Relaxed structures from a DFT study of the reaction Si-H* + SiH2(NHtBu)2 → Si-NHtBu* + SiH3(NHtBu) (ligand's swap with surface hydrogen) on Si(100)-(2×1), with one H on each dimer atom

They can include metastable forms, forms that only their symmetry keeps from distorting, and reference structures, such as a clean host or a free molecule. Many lattices were held, and may come from another functional. Learned potentials proposed many of the starting structures, and made any amorphous part.

A slab (8 C, 46 H, 2 N and 57 Si atoms), relaxed in r2SCAN+rVV10 with the first 32 atoms held:
113
Lattice="10.8715 0 0 0 10.8715 0 0 0 30" pbc="T T F"
H 0.806 0.806 6.006
H 6.239 0.804 6
H 1.912 1.912 6.006
H 7.35 1.914 6
H 3.524 3.524 6.006
H 8.957 3.522 6
H 4.63 4.63 6.006
H 10.068 4.632 6
H 0.804 6.239 6
H 6.242 6.242 6.006
H 7.348 7.348 6.006
H 1.914 7.35 6
H 3.522 8.957 6
H 8.959 8.959 6.006
H 4.632 10.068 6
H 10.066 10.066 6.006
Si 0 0 6.928
Si 5.436 0 6.928
Si 2.718 2.718 6.928
Si 8.154 2.718 6.928
Si 0 5.436 6.928
Si 5.436 5.436 6.928
Si 2.718 8.154 6.928
Si 8.154 8.154 6.928
Si 4.077 1.359 8.287
Si 9.513 1.359 8.287
Si 1.359 4.077 8.287
Si 6.795 4.077 8.287
Si 4.077 6.795 8.287
Si 9.513 6.795 8.287
Si 1.359 9.513 8.287
Si 6.795 9.513 8.287
Si 8.13 0.023 9.643
Si 5.459 2.694 9.642
Si 10.849 2.742 9.642
Si 8.177 5.414 9.641
Si 2.694 5.458 9.643
Si 0.023 8.13 9.643
Si 5.414 8.177 9.642
Si 2.744 10.848 9.64
Si 1.364 1.359 10.91
Si 4.075 4.074 10.915
Si 6.796 6.795 10.916
Si 9.509 9.509 10.916
Si 6.795 1.359 11.084
Si 9.511 4.078 11.081
Si 1.358 6.794 11.083
Si 4.079 9.514 11.081
Si 0.004 0 12.216
Si 2.717 2.716 12.233
Si 5.436 5.433 12.226
Si 8.152 8.151 12.237
Si 5.437 0 12.486
Si 8.152 2.721 12.481
Si 10.869 5.435 12.484
Si 2.72 8.155 12.477
Si 9.596 1.283 13.704
Si 4 1.435 13.727
Si 1.433 4 13.723
Si 6.716 4.155 13.723
Si 4.154 6.718 13.714
Si 9.434 6.868 13.729
Si 6.871 9.436 13.731
Si 1.28 9.588 13.709
Si 2.203 0.502 14.93
Si 0.505 2.207 14.936
Si 4.922 3.232 14.94
Si 3.222 4.934 14.936
Si 7.646 5.938 14.95
Si 5.941 7.639 14.939
Si 10.373 8.658 14.937
Si 8.679 10.365 14.921
H 2.566 0.111 16.323
H 0.123 2.572 16.334
H 5.288 2.869 16.339
H 2.85 5.317 16.33
H 8.015 5.554 16.342
H 5.533 7.998 16.332
H 10.761 8.295 16.331
H 8.316 10.762 16.31
H 4.857 0.145 17.233
H 7.004 1.46 17.443
H 6.504 9.443 17.54
H 8.47 7.913 17.92
H 9.766 10.684 18.141
C 4.796 0.106 18.327
H 1.168 0.265 18.296
N 6.892 9.777 18.411
C 6.932 1.382 18.532
H 1.016 8.628 18.543
H 4.24 10.078 18.609
H 4.232 0.983 18.658
C 6.199 0.093 18.93
H 7.943 1.386 18.945
H 6.399 2.265 18.902
Si 8.335 9.017 18.92
N 9.645 10.127 18.978
C 0.889 0.374 19.35
H 0.364 1.326 19.475
C 0.754 8.763 19.597
C 0.002 10.085 19.794
H 1.809 0.406 19.938
H 0.134 7.915 19.904
H 1.675 8.74 20.188
H 8.276 8.406 20.273
C 6.122 0.003 20.453
H 5.593 9.969 20.759
H 5.603 0.873 20.865
H 7.126 10.85 20.889
C 10.512 10.261 21.27
H 9.999 0.343 21.422
H 9.853 9.459 21.612
H 0.541 10.245 21.891

A slab (8 C, 46 H, 2 N and 57 Si atoms), relaxed in r2SCAN+rVV10 with the first 32 atoms held:
113
Lattice="10.8715 0 0 0 10.8715 0 0 0 30" pbc="T T F"
H 0.806 0.806 6.006
H 6.239 0.804 6
H 1.912 1.912 6.006
H 7.35 1.914 6
H 3.524 3.524 6.006
H 8.957 3.522 6
H 4.63 4.63 6.006
H 10.068 4.632 6
H 0.804 6.239 6
H 6.242 6.242 6.006
H 7.348 7.348 6.006
H 1.914 7.35 6
H 3.522 8.957 6
H 8.959 8.959 6.006
H 4.632 10.068 6
H 10.066 10.066 6.006
Si 0 0 6.928
Si 5.436 0 6.928
Si 2.718 2.718 6.928
Si 8.154 2.718 6.928
Si 0 5.436 6.928
Si 5.436 5.436 6.928
Si 2.718 8.154 6.928
Si 8.154 8.154 6.928
Si 4.077 1.359 8.287
Si 9.513 1.359 8.287
Si 1.359 4.077 8.287
Si 6.795 4.077 8.287
Si 4.077 6.795 8.287
Si 9.513 6.795 8.287
Si 1.359 9.513 8.287
Si 6.795 9.513 8.287
Si 8.133 0.022 9.644
Si 5.463 2.691 9.642
Si 10.847 2.74 9.641
Si 8.176 5.414 9.643
Si 2.694 5.46 9.639
Si 0.022 8.133 9.644
Si 5.413 8.18 9.641
Si 2.739 10.851 9.644
Si 1.348 1.354 10.919
Si 4.076 4.074 10.906
Si 6.799 6.804 10.915
Si 9.512 9.512 10.923
Si 6.801 1.356 11.087
Si 9.507 4.069 11.08
Si 1.36 6.795 11.079
Si 4.083 9.52 11.08
Si 10.859 0.003 12.248
Si 2.716 2.717 12.219
Si 5.435 5.438 12.213
Si 8.154 8.159 12.245
Si 8.162 2.705 12.495
Si 10.868 5.428 12.469
Si 2.724 8.16 12.47
Si 5.447 10.868 12.492
Si 4.002 1.443 13.713
Si 1.425 3.994 13.705
Si 6.716 4.156 13.705
Si 4.155 6.724 13.701
Si 9.443 6.858 13.717
Si 1.295 9.588 13.716
Si 9.567 1.257 13.77
Si 6.88 9.438 13.756
Si 2.225 0.505 14.935
Si 0.515 2.203 14.937
Si 4.902 3.263 14.908
Si 3.202 4.95 14.908
Si 7.65 5.932 14.932
Si 5.943 7.626 14.936
Si 10.394 8.635 14.925
Si 8.671 10.31 15.037
H 5.955 0.473 15.889
H 7.821 2.239 16.231
H 2.636 0.121 16.317
H 0.174 2.609 16.336
H 5.257 2.944 16.315
H 2.83 5.322 16.307
H 8.021 5.541 16.325
H 5.548 7.949 16.337
H 10.773 8.255 16.323
N 8.38 10.463 16.737
C 6.037 0.243 16.958
H 5.749 10.072 17.107
C 7.857 1.949 17.288
H 9.207 10.269 17.292
C 7.454 0.482 17.467
H 5.32 0.883 17.48
H 8.879 2.108 17.645
H 7.187 2.617 17.839
H 0.307 0.251 17.871
H 1.655 2.492 18.267
H 4.511 2.87 18.477
H 3.329 4.17 18.68
C 7.529 0.11 18.947
N 2.079 1.806 18.879
H 2.212 10.013 18.871
Si 1.282 0.293 18.991
H 7.227 9.941 19.096
C 3.891 3.394 19.209
H 8.549 0.235 19.327
H 6.87 0.753 19.536
H 4.334 0.753 19.841
C 2.944 2.417 19.902
H 4.545 3.887 19.934
H 0.529 0.09 20.264
H 1.517 3.953 20.467
C 3.751 1.311 20.579
C 2.104 3.163 20.945
H 3.1 0.606 21.108
H 4.438 1.737 21.316
H 1.411 2.478 21.442
H 2.738 3.625 21.708

A slab (8 C, 46 H, 2 N and 57 Si atoms), relaxed in r2SCAN+rVV10 with the first 32 atoms held:
113
Lattice="10.8715 0 0 0 10.8715 0 0 0 30" pbc="T T F"
H 0.806 0.806 6.005
H 6.239 0.804 6
H 1.912 1.912 6.005
H 7.35 1.914 6
H 3.524 3.524 6.005
H 8.957 3.522 6
H 4.63 4.63 6.005
H 10.068 4.632 6
H 0.804 6.239 6
H 6.242 6.242 6.005
H 7.348 7.348 6.005
H 1.914 7.35 6
H 3.522 8.957 6
H 8.959 8.959 6.005
H 4.632 10.068 6
H 10.066 10.066 6.005
Si 0 0 6.928
Si 5.436 0 6.928
Si 2.718 2.718 6.928
Si 8.154 2.718 6.928
Si 0 5.436 6.928
Si 5.436 5.436 6.928
Si 2.718 8.154 6.928
Si 8.154 8.154 6.928
Si 4.077 1.359 8.287
Si 9.513 1.359 8.287
Si 1.359 4.077 8.287
Si 6.795 4.077 8.287
Si 4.077 6.795 8.287
Si 9.513 6.795 8.287
Si 1.359 9.513 8.287
Si 6.795 9.513 8.287
Si 8.131 0.023 9.642
Si 5.459 2.695 9.642
Si 10.847 2.741 9.642
Si 8.177 5.413 9.642
Si 2.694 5.458 9.641
Si 0.022 8.13 9.642
Si 5.414 8.176 9.642
Si 2.742 10.848 9.641
Si 1.36 1.359 10.912
Si 4.076 4.077 10.915
Si 6.795 6.795 10.916
Si 9.512 9.512 10.915
Si 6.798 1.362 11.082
Si 9.509 4.075 11.082
Si 1.358 6.794 11.081
Si 4.078 9.513 11.081
Si 0.002 0.001 12.224
Si 2.716 2.718 12.227
Si 5.437 5.433 12.229
Si 8.152 8.155 12.232
Si 5.439 0.002 12.478
Si 8.153 2.719 12.489
Si 10.868 5.434 12.481
Si 2.718 8.153 12.478
Si 9.595 1.282 13.719
Si 4.002 1.436 13.714
Si 1.432 3.998 13.721
Si 6.714 4.152 13.728
Si 4.153 6.719 13.717
Si 9.433 6.868 13.722
Si 6.873 9.442 13.723
Si 1.283 9.587 13.714
Si 2.219 0.5 14.931
Si 0.516 2.198 14.935
Si 4.918 3.227 14.936
Si 3.221 4.931 14.933
Si 7.633 5.951 14.935
Si 5.937 7.655 14.936
Si 10.366 8.659 14.933
Si 8.671 10.366 14.933
H 2.597 0.124 16.326
H 0.158 2.552 16.341
H 5.27 2.852 16.334
H 2.845 5.308 16.329
H 7.994 5.584 16.334
H 5.563 8.028 16.334
H 10.746 8.286 16.331
H 8.324 10.758 16.328
H 8.098 2.782 16.362
H 9.894 4.309 17.306
H 6.293 0.177 17.359
Si 8.109 2.927 17.852
N 9.457 3.949 18.146
H 9.321 6.681 18.208
H 5.562 1.477 18.319
H 6.798 3.513 18.252
C 6.039 0.495 18.375
H 8.163 9.639 18.352
H 0.702 5.553 18.465
N 8.288 1.442 18.683
H 5.306 10.664 18.782
H 9.239 1.174 18.902
H 7.894 6.013 19.017
C 8.972 6.174 19.113
C 7.285 0.535 19.262
C 9.702 4.836 19.296
C 7.892 10.005 19.346
C 0.335 5.088 19.387
H 0.874 4.148 19.532
H 7.185 9.301 19.793
H 9.149 6.84 19.964
H 8.796 10.012 19.967
H 0.568 5.761 20.217
H 8.135 3.962 20.527
H 6.463 2.014 20.62
C 9.211 4.155 20.57
C 6.894 1.01 20.667
H 9.72 3.2 20.721
H 6.156 0.342 21.124
H 7.774 1.048 21.316
H 9.402 4.796 21.434

A slab (8 C, 46 H, 2 N and 57 Si atoms), relaxed in r2SCAN+rVV10 with the first 32 atoms held:
113
Lattice="10.8715 0 0 0 10.8715 0 0 0 30" pbc="T T F"
H 0.806 0.806 6.005
H 6.239 0.804 6
H 1.912 1.912 6.005
H 7.35 1.914 6
H 3.524 3.524 6.005
H 8.957 3.522 6
H 4.63 4.63 6.005
H 10.068 4.632 6
H 0.804 6.239 6
H 6.242 6.242 6.005
H 7.348 7.348 6.005
H 1.914 7.35 6
H 3.522 8.957 6
H 8.959 8.959 6.005
H 4.632 10.068 6
H 10.066 10.066 6.005
Si 0 0 6.928
Si 5.436 0 6.928
Si 2.718 2.718 6.928
Si 8.154 2.718 6.928
Si 0 5.436 6.928
Si 5.436 5.436 6.928
Si 2.718 8.154 6.928
Si 8.154 8.154 6.928
Si 4.077 1.359 8.287
Si 9.513 1.359 8.287
Si 1.359 4.077 8.287
Si 6.795 4.077 8.287
Si 4.077 6.795 8.287
Si 9.513 6.795 8.287
Si 1.359 9.513 8.287
Si 6.795 9.513 8.287
Si 8.132 0.023 9.642
Si 5.46 2.694 9.641
Si 10.847 2.741 9.642
Si 8.177 5.411 9.642
Si 2.695 5.46 9.641
Si 0.024 8.131 9.641
Si 5.413 8.175 9.643
Si 2.74 10.848 9.643
Si 1.355 1.357 10.915
Si 4.078 4.077 10.911
Si 6.796 6.793 10.916
Si 9.514 9.513 10.915
Si 6.796 1.359 11.081
Si 9.511 4.075 11.084
Si 1.36 6.797 11.081
Si 4.076 9.51 11.082
Si 10.869 0 12.236
Si 2.715 2.72 12.22
Si 5.437 5.431 12.23
Si 8.157 8.152 12.228
Si 8.154 2.714 12.486
Si 0 5.439 12.479
Si 2.716 8.155 12.486
Si 5.437 10.869 12.476
Si 9.586 1.28 13.732
Si 3.995 1.433 13.704
Si 1.437 4.003 13.713
Si 6.72 4.149 13.726
Si 4.154 6.716 13.72
Si 9.439 6.872 13.722
Si 6.876 9.437 13.715
Si 1.28 9.589 13.729
Si 2.207 0.518 14.931
Si 0.508 2.219 14.933
Si 4.918 3.218 14.922
Si 3.223 4.928 14.938
Si 7.65 5.942 14.937
Si 5.951 7.642 14.922
Si 10.362 8.661 14.948
Si 8.655 10.362 14.948
H 2.586 0.172 16.331
H 0.156 2.603 16.33
H 5.275 2.813 16.313
H 2.847 5.297 16.335
H 8.018 5.58 16.338
H 5.582 8.017 16.314
H 10.741 8.279 16.341
H 8.258 10.729 16.338
H 7.86 2.757 16.899
H 3.41 9.178 17.328
H 9.063 1.801 17.782
H 6.057 1.345 17.945
C 8.399 2.668 17.85
H 9.013 3.566 17.974
H 3.849 7.621 18.053
H 5.938 3.854 18.18
C 3.432 8.613 18.263
H 5.973 8.698 18.327
H 2.405 8.475 18.613
H 3.595 0.441 18.715
N 6.591 1.296 18.806
N 5.625 9.542 18.764
H 8.132 9.939 18.89
C 7.415 2.494 19.014
C 6.503 3.72 19.108
H 7.088 4.629 19.28
C 4.271 9.34 19.313
Si 6.863 10.568 19.37
C 3.651 10.702 19.62
H 5.79 3.598 19.926
H 2.642 10.576 20.022
H 8.87 1.487 20.288
C 8.197 2.351 20.317
H 4.245 0.378 20.358
H 4.771 7.517 20.382
H 8.809 3.241 20.484
C 4.32 8.492 20.59
H 6.931 10.609 20.855
H 3.316 8.325 20.991
H 7.522 2.231 21.168
H 4.919 8.987 21.359

A slab (8 C, 46 H, 2 N and 57 Si atoms), relaxed in r2SCAN+rVV10 with the first 32 atoms held:
113
Lattice="10.8715 0 0 0 10.8715 0 0 0 30" pbc="T T F"
H 0.806 0.806 6.005
H 6.239 0.804 6
H 1.912 1.912 6.005
H 7.35 1.914 6
H 3.524 3.524 6.005
H 8.957 3.522 6
H 4.63 4.63 6.005
H 10.068 4.632 6
H 0.804 6.239 6
H 6.242 6.242 6.005
H 7.348 7.348 6.005
H 1.914 7.35 6
H 3.522 8.957 6
H 8.959 8.959 6.005
H 4.632 10.068 6
H 10.066 10.066 6.005
Si 0 0 6.928
Si 5.436 0 6.928
Si 2.718 2.718 6.928
Si 8.154 2.718 6.928
Si 0 5.436 6.928
Si 5.436 5.436 6.928
Si 2.718 8.154 6.928
Si 8.154 8.154 6.928
Si 4.077 1.359 8.287
Si 9.513 1.359 8.287
Si 1.359 4.077 8.287
Si 6.795 4.077 8.287
Si 4.077 6.795 8.287
Si 9.513 6.795 8.287
Si 1.359 9.513 8.287
Si 6.795 9.513 8.287
Si 8.131 0.022 9.643
Si 5.458 2.694 9.643
Si 10.848 2.741 9.642
Si 8.177 5.414 9.642
Si 2.694 5.459 9.642
Si 0.022 8.13 9.642
Si 5.414 8.178 9.642
Si 2.743 10.849 9.641
Si 1.362 1.36 10.912
Si 4.075 4.076 10.915
Si 6.797 6.798 10.916
Si 9.511 9.509 10.917
Si 6.795 1.359 11.082
Si 9.509 4.075 11.081
Si 1.358 6.794 11.082
Si 4.08 9.515 11.081
Si 0.003 -0.001 12.221
Si 2.717 2.718 12.232
Si 5.437 5.436 12.224
Si 8.153 8.154 12.239
Si 5.439 0.001 12.486
Si 8.152 2.717 12.484
Si 10.867 5.434 12.48
Si 2.72 8.156 12.476
Si 9.593 1.279 13.712
Si 4.002 1.437 13.724
Si 1.43 4.002 13.722
Si 6.712 4.152 13.719
Si 4.155 6.723 13.711
Si 9.435 6.865 13.728
Si 6.874 9.441 13.734
Si 1.284 9.587 13.713
Si 2.213 0.502 14.933
Si 0.509 2.201 14.929
Si 4.916 3.24 14.934
Si 3.219 4.94 14.926
Si 7.634 5.94 14.935
Si 5.938 7.647 14.942
Si 10.373 8.655 14.934
Si 8.682 10.362 14.935
H 2.585 0.127 16.33
H 0.124 2.563 16.323
H 5.27 2.897 16.337
H 2.857 5.324 16.323
H 7.987 5.547 16.33
H 5.558 8.015 16.339
H 10.751 8.29 16.332
H 8.357 10.749 16.336
H 7.784 2.407 16.753
H 6.262 0.262 17.043
H 10.214 5.401 17.053
H 0.787 4.609 17.702
C 5.769 0.389 18.011
H 5.316 1.385 18.04
C 10.813 5.258 17.957
H 4.961 10.527 18.081
Si 7.941 2.671 18.216
H 7.832 9.462 18.188
H 0.343 6.228 18.265
H 10.249 2.698 18.414
N 9.473 3.312 18.636
H 6.89 3.666 18.568
H 8.181 5.761 18.561
N 7.852 1.163 19.041
C 9.969 4.626 19.07
C 7.319 9.649 19.135
C 6.749 0.199 19.165
H 6.527 8.904 19.256
C 8.812 5.551 19.428
H 9.208 6.502 19.795
H 8.462 1.133 19.851
H 8.042 9.51 19.946
H 0.807 3.744 20.084
H 8.185 5.114 20.21
C 10.849 4.423 20.309
C 6.012 0.424 20.491
H 5.604 1.437 20.533
H 0.403 5.372 20.648
H 5.19 10.583 20.612
H 10.264 3.989 21.124
H 6.696 0.296 21.336

A slab (8 C, 46 H, 2 N and 57 Si atoms), relaxed in r2SCAN+rVV10 with the first 32 atoms held:
113
Lattice="10.8715 0 0 0 10.8715 0 0 0 30" pbc="T T F"
H 0.806 0.806 6.006
H 6.239 0.804 6
H 1.912 1.912 6.006
H 7.35 1.914 6
H 3.524 3.524 6.006
H 8.957 3.522 6
H 4.63 4.63 6.006
H 10.068 4.632 6
H 0.804 6.239 6
H 6.242 6.242 6.006
H 7.348 7.348 6.006
H 1.914 7.35 6
H 3.522 8.957 6
H 8.959 8.959 6.006
H 4.632 10.068 6
H 10.066 10.066 6.006
Si 0 0 6.928
Si 5.436 0 6.928
Si 2.718 2.718 6.928
Si 8.154 2.718 6.928
Si 0 5.436 6.928
Si 5.436 5.436 6.928
Si 2.718 8.154 6.928
Si 8.154 8.154 6.928
Si 4.077 1.359 8.287
Si 9.513 1.359 8.287
Si 1.359 4.077 8.287
Si 6.795 4.077 8.287
Si 4.077 6.795 8.287
Si 9.513 6.795 8.287
Si 1.359 9.513 8.287
Si 6.795 9.513 8.287
Si 8.132 0.022 9.642
Si 5.459 2.693 9.641
Si 10.85 2.74 9.644
Si 8.177 5.413 9.642
Si 2.696 5.46 9.642
Si 0.025 8.13 9.642
Si 5.413 8.177 9.644
Si 2.742 10.848 9.644
Si 1.361 1.358 10.918
Si 4.076 4.074 10.913
Si 6.796 6.795 10.916
Si 9.514 9.511 10.915
Si 6.792 1.355 11.081
Si 9.513 4.077 11.082
Si 1.363 6.798 11.082
Si 4.076 9.512 11.086
Si 2.721 2.717 12.232
Si 5.436 5.431 12.226
Si 8.155 8.155 12.23
Si 0.004 10.866 12.232
Si 8.152 2.713 12.476
Si 0.006 5.438 12.478
Si 2.718 8.155 12.492
Si 5.434 10.87 12.488
Si 9.588 1.281 13.712
Si 4 1.436 13.729
Si 1.437 4.004 13.72
Si 6.717 4.144 13.714
Si 4.154 6.711 13.721
Si 9.444 6.872 13.716
Si 6.872 9.435 13.726
Si 1.283 9.593 13.737
Si 2.201 0.525 14.945
Si 0.496 2.219 14.931
Si 4.932 3.223 14.944
Si 3.229 4.924 14.943
Si 7.66 5.927 14.922
Si 5.962 7.622 14.92
Si 10.358 8.663 14.947
Si 8.658 10.371 14.937
H 0.114 2.594 16.325
H 5.315 2.853 16.338
H 2.851 5.3 16.338
H 8.03 5.559 16.323
H 5.609 7.953 16.326
H 10.722 8.281 16.345
H 8.273 10.763 16.325
H 2.556 0.187 16.352
H 5.026 10.398 16.643
H 2.832 8.757 16.899
H 6.843 9.064 17.738
H 2.334 7.39 17.912
H 4.035 7.87 17.861
C 3.008 8.249 17.853
H 1.075 10.177 18.093
Si 5.131 10.597 18.115
H 5.417 1.155 18.414
N 6.417 9.537 18.527
H 9.111 9.907 18.551
N 3.635 10.365 18.915
C 2.764 9.187 19.032
C 1.309 9.655 19.025
H 8.317 0.502 19.148
H 0.624 8.809 19.13
H 8.178 7.623 19.156
C 8.572 10.34 19.4
H 3.351 0.241 19.534
C 7.304 9.533 19.699
H 1.12 10.343 19.857
C 7.683 8.086 20.016
H 6.79 7.499 20.249
H 4.082 8.067 20.339
C 3.053 8.435 20.337
H 9.25 10.348 20.26
H 2.378 7.581 20.459
H 6.305 0.319 20.691
H 8.368 8.035 20.867
C 6.578 10.15 20.892
H 5.668 9.596 21.129
H 2.923 9.098 21.199
H 7.23 10.142 21.769

A slab (4 C, 33 H, 1 N and 56 Si atoms), relaxed in r2SCAN+rVV10 with the first 32 atoms held:
94
Lattice="10.8715 0 0 0 10.8715 0 0 0 30" pbc="T T F"
H 0.806 0.806 6.005
H 6.239 0.804 6
H 1.912 1.912 6.005
H 7.35 1.914 6
H 3.524 3.524 6.005
H 8.957 3.522 6
H 4.63 4.63 6.005
H 10.068 4.632 6
H 0.804 6.239 6
H 6.242 6.242 6.005
H 7.348 7.348 6.005
H 1.914 7.35 6
H 3.522 8.957 6
H 8.959 8.959 6.005
H 4.632 10.068 6
H 10.066 10.066 6.005
Si 0 0 6.928
Si 5.436 0 6.928
Si 2.718 2.718 6.928
Si 8.154 2.718 6.928
Si 0 5.436 6.928
Si 5.436 5.436 6.928
Si 2.718 8.154 6.928
Si 8.154 8.154 6.928
Si 4.077 1.359 8.287
Si 9.513 1.359 8.287
Si 1.359 4.077 8.287
Si 6.795 4.077 8.287
Si 4.077 6.795 8.287
Si 9.513 6.795 8.287
Si 1.359 9.513 8.287
Si 6.795 9.513 8.287
Si 8.132 0.022 9.644
Si 5.463 2.691 9.642
Si 10.846 2.739 9.641
Si 8.175 5.413 9.643
Si 2.696 5.458 9.64
Si 0.021 8.132 9.642
Si 5.414 8.178 9.641
Si 2.739 10.85 9.642
Si 1.351 1.355 10.916
Si 4.079 4.074 10.909
Si 6.799 6.802 10.917
Si 9.511 9.513 10.92
Si 6.798 1.356 11.087
Si 9.504 4.067 11.08
Si 1.36 6.795 11.076
Si 4.084 9.52 11.078
Si 10.863 0.001 12.242
Si 2.718 2.715 12.219
Si 5.439 5.436 12.221
Si 8.15 8.163 12.242
Si 8.156 2.707 12.498
Si 10.866 5.427 12.464
Si 2.726 8.159 12.466
Si 5.447 10.867 12.491
Si 4 1.437 13.714
Si 1.428 3.999 13.7
Si 6.711 4.153 13.722
Si 4.158 6.727 13.702
Si 9.438 6.855 13.708
Si 1.297 9.585 13.711
Si 9.584 1.27 13.76
Si 6.892 9.455 13.757
Si 2.218 0.503 14.934
Si 0.524 2.21 14.935
Si 4.889 3.255 14.92
Si 3.201 4.954 14.908
Si 7.647 5.94 14.934
Si 5.946 7.643 14.93
Si 10.394 8.627 14.911
Si 8.71 10.336 15.025
H 7.688 2.176 15.965
H 5.91 0.31 16.199
H 2.6 0.128 16.329
H 0.195 2.606 16.336
H 5.207 2.917 16.334
H 2.828 5.325 16.306
H 8.023 5.563 16.331
H 5.554 7.98 16.331
H 10.765 8.25 16.312
N 8.541 10.584 16.73
C 7.899 2.048 17.034
H 8.941 2.322 17.21
C 6.176 0.233 17.259
H 8.801 9.773 17.278
C 7.644 0.612 17.48
H 7.252 2.742 17.577
H 5.994 10.075 17.577
H 5.506 0.894 17.817
C 7.991 0.473 18.961
H 9.04 0.73 19.134
H 7.822 10.318 19.301
H 7.365 1.133 19.566

A slab (4 C, 33 H, 1 N and 56 Si atoms), relaxed in r2SCAN+rVV10 with the first 32 atoms held:
94
Lattice="10.8715 0 0 0 10.8715 0 0 0 30" pbc="T T F"
H 0.806 0.806 6.005
H 6.239 0.804 6
H 1.912 1.912 6.005
H 7.35 1.914 6
H 3.524 3.524 6.005
H 8.957 3.522 6
H 4.63 4.63 6.005
H 10.068 4.632 6
H 0.804 6.239 6
H 6.242 6.242 6.005
H 7.348 7.348 6.005
H 1.914 7.35 6
H 3.522 8.957 6
H 8.959 8.959 6.005
H 4.632 10.068 6
H 10.066 10.066 6.005
Si 0 0 6.928
Si 5.436 0 6.928
Si 2.718 2.718 6.928
Si 8.154 2.718 6.928
Si 0 5.436 6.928
Si 5.436 5.436 6.928
Si 2.718 8.154 6.928
Si 8.154 8.154 6.928
Si 4.077 1.359 8.287
Si 9.513 1.359 8.287
Si 1.359 4.077 8.287
Si 6.795 4.077 8.287
Si 4.077 6.795 8.287
Si 9.513 6.795 8.287
Si 1.359 9.513 8.287
Si 6.795 9.513 8.287
Si 8.129 0.023 9.642
Si 5.46 2.69 9.64
Si 10.849 2.742 9.642
Si 8.175 5.419 9.644
Si 2.694 5.458 9.641
Si 0.02 8.129 9.641
Si 5.415 8.177 9.644
Si 2.746 10.847 9.642
Si 1.363 1.359 10.909
Si 4.077 4.072 10.909
Si 6.8 6.806 10.926
Si 9.507 9.508 10.914
Si 6.791 1.354 11.084
Si 9.511 4.081 11.079
Si 1.357 6.795 11.08
Si 4.083 9.513 11.086
Si 2.719 2.716 12.229
Si 5.439 5.428 12.219
Si 0.008 10.861 12.213
Si 8.15 8.171 12.256
Si 8.154 2.717 12.473
Si 10.868 5.439 12.483
Si 2.719 8.152 12.475
Si 5.443 10.863 12.499
Si 9.588 1.267 13.687
Si 4 1.433 13.722
Si 1.433 3.999 13.718
Si 6.719 4.151 13.717
Si 4.149 6.706 13.701
Si 9.439 6.877 13.732
Si 1.284 9.585 13.715
Si 6.882 9.452 13.776
Si 2.204 0.506 14.934
Si 0.496 2.203 14.918
Si 4.929 3.223 14.937
Si 3.225 4.925 14.932
Si 7.641 5.943 14.938
Si 5.924 7.633 14.927
Si 10.37 8.67 14.943
Si 8.673 10.416 15.016
H 2.57 0.132 16.333
H 0.104 2.579 16.311
H 5.309 2.849 16.333
H 2.854 5.311 16.327
H 8.008 5.563 16.336
H 5.489 7.96 16.316
H 10.801 8.255 16.312
N 8.331 0.275 16.546
H 8.468 1.28 16.539
H 8.536 8.543 17.318
H 6.879 9.114 17.603
H 10.502 10.129 17.847
C 8.388 10.63 17.925
C 7.911 9.184 17.95
H 6.43 0.545 18.418
H 10.168 0.894 18.433
C 9.822 10.728 18.459
H 7.761 1.669 18.745
C 7.457 0.617 18.782
H 7.962 8.787 18.968
H 9.885 10.372 19.492
H 7.485 0.296 19.826

A slab (4 C, 33 H, 1 N and 56 Si atoms), relaxed in r2SCAN+rVV10 with the first 32 atoms held:
94
Lattice="10.8715 0 0 0 10.8715 0 0 0 30" pbc="T T F"
H 0.806 0.806 6.005
H 6.239 0.804 6
H 1.912 1.912 6.005
H 7.35 1.914 6
H 3.524 3.524 6.005
H 8.957 3.522 6
H 4.63 4.63 6.005
H 10.068 4.632 6
H 0.804 6.239 6
H 6.242 6.242 6.005
H 7.348 7.348 6.005
H 1.914 7.35 6
H 3.522 8.957 6
H 8.959 8.959 6.005
H 4.632 10.068 6
H 10.066 10.066 6.005
Si 0 0 6.928
Si 5.436 0 6.928
Si 2.718 2.718 6.928
Si 8.154 2.718 6.928
Si 0 5.436 6.928
Si 5.436 5.436 6.928
Si 2.718 8.154 6.928
Si 8.154 8.154 6.928
Si 4.077 1.359 8.287
Si 9.513 1.359 8.287
Si 1.359 4.077 8.287
Si 6.795 4.077 8.287
Si 4.077 6.795 8.287
Si 9.513 6.795 8.287
Si 1.359 9.513 8.287
Si 6.795 9.513 8.287
Si 8.13 0.023 9.645
Si 5.462 2.691 9.644
Si 10.846 2.738 9.639
Si 8.175 5.413 9.643
Si 2.696 5.457 9.639
Si 0.02 8.133 9.643
Si 5.416 8.179 9.638
Si 2.74 10.851 9.644
Si 1.348 1.355 10.917
Si 4.077 4.073 10.913
Si 6.798 6.803 10.915
Si 9.51 9.514 10.923
Si 6.798 1.357 11.092
Si 9.499 4.058 11.076
Si 1.359 6.794 11.073
Si 4.095 9.526 11.076
Si 10.858 0.005 12.246
Si 2.714 2.712 12.223
Si 5.44 5.438 12.219
Si 8.148 8.163 12.245
Si 2.736 8.163 12.449
Si 5.452 -0.001 12.505
Si 8.155 2.702 12.507
Si 10.863 5.417 12.45
Si 3.999 1.442 13.725
Si 1.416 3.996 13.697
Si 6.709 4.156 13.723
Si 4.156 6.735 13.694
Si 9.437 6.838 13.693
Si 1.314 9.587 13.691
Si 9.571 1.255 13.78
Si 6.895 9.449 13.775
Si 2.212 0.504 14.937
Si 0.512 2.209 14.939
Si 4.872 3.281 14.914
Si 3.182 4.971 14.893
Si 7.647 5.941 14.937
Si 5.94 7.639 14.937
Si 10.431 8.594 14.872
Si 8.736 10.277 15.045
H 2.587 0.119 16.331
H 7.348 1.793 16.32
H 0.171 2.605 16.339
H 5.165 2.993 16.341
H 2.814 5.343 16.293
H 8.029 5.563 16.331
H 5.539 7.982 16.334
H 10.812 8.216 16.272
H 6.148 0.479 16.373
N 8.633 10.342 16.765
C 6.832 1.085 16.979
H 9.307 9.746 17.228
C 7.824 0.22 17.731
H 6.23 1.665 17.682
H 9.276 1.817 17.947
H 6.407 9.479 18.033
C 8.742 1.103 18.581
C 7.077 10.103 18.63
H 9.484 0.494 19.107
H 7.783 9.446 19.149
H 8.169 1.659 19.329
H 6.486 10.629 19.385
